hydrogenated amorphous silicon carbon nitride (SiCN:H) with 21 at.% H (model composition Si$_{46}$N$_{32}$C$_{26}$H$_{28}$), one Cl2 molecule, at one cell's lowest site, centred 2.6 Å from the nearest atom of the undisturbed glass, closest contact Cl to H 2.38 Å by rev-vdW-DF2 on r2SCAN+rVV10 geometries (remark: not checked against measurements; the glass is a bond-switching model; for the intact gas, which may also react with the glass) => dissolution energy (referenced to the free gas, negative if favorable) -0.71 eV
orthorhombic NiSi [#62], Pd substituting for Si, rich limits set by the pure elements or spontaneous vacancies, ignoring other compounds by optB86b-vdW on r2SCAN geometries (remark: not checked against measurements; may not be converged with the cell's size) => solution energy of Pd under Ni-rich conditions, relative to bulk Pd 0.14 eV, solution energy of Pd under Si-rich conditions, relative to bulk Pd 1.12 eV
low-density a-SiO$_2$, one NH3 molecule, at one cell's lowest site, centred 2.45 Å from the nearest atom of the undisturbed glass, closest contact N to Si 2.00 Å by rev-vdW-DF2 on r2SCAN+rVV10 geometries (remark: not checked against measurements; the glass is a bond-switching model) => dissolution energy (referenced to the free gas, negative if favorable) -1.00 eV
cubic Ta [#229], substitutional Ti impurity by RPBE on r2SCAN geometries (remark: not checked against measurements) => impurity formation energy of Ti with μ_Ti = E$_{bulk}$(Ti) 0.20 eV
Si$_{32}$C$_{16}$O$_{48}$H$_{32}$ model of organosilicate glass (SiCOH) in which one bridge in four is CH$_2$, one H2 molecule, at one cell's lowest site, centred 2.77 Å from the nearest atom of the undisturbed glass, closest contact H to H 2.72 Å by r2SCAN on r2SCAN+rVV10 geometries (remark: not checked against measurements; the glass is a bond-switching model) => dissolution energy (referenced to the free gas, negative if favorable) -0.04 eV
CuAl2 [I4/mcm], Ir on Cu's site by RPBE on r2SCAN geometries (remark: not checked against measurements) => solution energy of Ir relative to bulk Ir and bulk Cu -1.55 eV
hexagonal TaN [#189], F interstitial, most stable site, F next to 4 Ta and 6 N, F taken from HF with release of H2 by PBEsol on rescaled r2SCAN geometries (remark: not checked against measurements) => solution energy E$_{sol}$ excluding zero-point energy 2.02 eV, E$_{sol}$ incl. r2SCAN ZPE 2.00 eV
TiSi2 [Fddd], Mn on Si's site, rich limits set by the pure elements or spontaneous vacancies, ignoring other compounds by optB86b-vdW on r2SCAN geometries (remark: not checked against measurements) => solution energy of Mn under Ti-rich conditions, relative to bulk Mn 0.71 eV, solution energy of Mn under Si-rich conditions, relative to bulk Mn 1.54 eV
tetragonal TiAlN$_2$ [#141], Au substituting for Ti, an ordered alloy by optB86b-vdW on r2SCAN geometries (remark: not checked against measurements) => solution energy of Au relative to bulk Au and bulk Ti 8.19 eV
TiN [Fm-3m], O trapped at a vacancy of Ti, O next to 3 Ti and 4 N, including the vacancy's formation, O taken from H2O with release of H2, removed Ti referred to the pure element by r2SCAN+rVV10 on rescaled r2SCAN geometries (remark: not checked against measurements) => solution energy E$_{sol}$ excluding zero-point energy 6.82 eV, E$_{sol}$ incl. r2SCAN ZPE 6.63 eV
fluorinated silica glass (SiOF) at 7 at.% F (simulated as Si$_{36}$F$_8$O$_{68}$), one H2 molecule, at one cell's lowest site, centred 2.97 Å from the nearest atom of the undisturbed glass, closest contact H to F 2.82 Å by PBE0-D3(BJ) on r2SCAN+rVV10 geometries (remark: not checked against measurements; the glass is a bond-switching model) => dissolution energy (referenced to the free gas, negative if favorable) -0.14 eV
excess Zn atom in non-crystalline TiO$_2$, charge +2, Fermi level at mid-gap, mean over cells' lowest sites by r2SCAN+rVV10 on r2SCAN geometries (remark: not checked against measurements; a learned potential made the glass) => E$_{sol}$ vs. bulk Zn -2.88 eV, solution energy (atomic Zn reference) -4.56 eV
trigonal Nb$_2$N [#162], W substituting for Nb by DFT-r2SCAN (remark: not checked against measurements) => solution energy of W relative to bulk W and bulk Nb 1.38 eV
hexagonal TaSi$_2$ [#180], Pt interstitial by PBEsol on r2SCAN geometries (remark: not checked against measurements) => impurity formation energy of Pt with μ_Pt = E$_{bulk}$(Pt) 2.78 eV
tetragonal MoSi$_2$ [#139], Zn substituting for Si by DFT-r2SCAN (remark: not checked against measurements; may not be converged with the cell's size) => solution energy of Zn relative to bulk Zn and bulk Si 0.91 eV
NiAl [Pm-3m], interstitial O, most stable site with zero-point energy, O next to 2 Al and 4 Ni, O taken from H2O with release of H2 by DFT-r2SCAN (remark: not checked against measurements) => heat of solution with zero-point correction 1.72 eV
excess Y atom in non-crystalline Si$_3$N$_4$, charge +1, Fermi level at mid-gap, mean over cells' lowest sites by DFT-r2SCAN (remark: not checked against measurements; a learned potential made the glass; the guest binds to a flaw of the glass in some cells; the glass settled further in some cells) => E$_{sol}$ vs. bulk Y -1.76 eV, solution energy (atomic Y reference) -5.87 eV
hexagonal Co [#194], O interstitial, ferromagnetic, most stable site, O next to 6 Co, O taken from H2O with release of H2 by RPBE (remark: this method missed its lab check on heats of solution) => solution energy E$_{sol}$ excluding zero-point energy 2.63 eV, heat of solution with zero-point correction 2.42 eV
SiOCN glass (H atomic fraction 11%, model stoichiometry Si$_{40}$O$_{40}$N$_{18}$C$_{10}$H$_{14}$), one triplet O2 molecule, at one cell's lowest site, centred 2.8 Å from the nearest atom of the undisturbed glass, closest contact O to H 2.66 Å by rev-vdW-DF2 on r2SCAN+rVV10 geometries (remark: not checked against measurements; the glass is a bond-switching model; the search can miss sites where the gas takes an electron or reacts) => dissolution energy (referenced to the free gas, negative if favorable) -0.27 eV
carbon-doped oxide (SiCOH) with two CH3 for every three Si (amorphous Si$_{27}$C$_{18}$O$_{45}$H$_{54}$ model), one Xe atom, at one cell's lowest site, centred 3.21 Å from the nearest atom of the undisturbed glass, closest contact Xe to H 3.30 Å by rev-vdW-DF2 on r2SCAN+rVV10 geometries (remark: not checked against measurements; the glass is a bond-switching model) => dissolution energy (referenced to the free gas, negative if favorable) -0.28 eV
BPSG oxide with atomic ratios B/Si = 3/14 and P/Si = 2/14 (simulation cell Si$_{28}$B$_6$P$_4$O$_{75}$), one H2 molecule, at one cell's lowest site, centred 3.09 Å from the nearest atom of the undisturbed glass, closest contact H to O 2.74 Å by r2SCAN on r2SCAN+rVV10 geometries (remark: not checked against measurements; the glass is a bond-switching model) => dissolution energy (referenced to the free gas, negative if favorable) -0.05 eV
cubic HfN [#225], bound H–vacancy pair, with the vacancy on the N site,, H next to 6 Hf, including the vacancy's formation, H taken from H2 gas, removed N referred to the pure element by PBEsol on rescaled r2SCAN geometries (remark: not checked against measurements) => solution energy E$_{sol}$ excluding zero-point energy 2.99 eV, E$_{sol}$ incl. r2SCAN ZPE 3.00 eV
cubic TaC [#225], Ti interstitial by optB86b-vdW on r2SCAN geometries (remark: not checked against measurements) => impurity formation energy of Ti with μ_Ti = E$_{bulk}$(Ti) 8.78 eV
amorphous SiO2 with one OH group to six Si (modelled as Si36O75H6), one HCl molecule, at one cell's lowest site, centred 2.8 Å from the nearest atom of the undisturbed glass, closest contact H to O 1.86 Å by r2SCAN on r2SCAN+rVV10 geometries (remark: not checked against measurements; the glass is a bond-switching model) => dissolution energy (referenced to the free gas, negative if favorable) -0.23 eV